rigid-ion Morse (force field) predicts that ordered Sn0.5Ge0.5O2 (#65) has a G_Hill of 136.7 GPa and a VRH-averaged elastic modulus E of 346.2 GPa.
GGA-PBEsol predicts that ordered Cd0.75Hg0.25S0.25Te0.75 (#156) has an E_form of -0.34 eV atom⁻¹.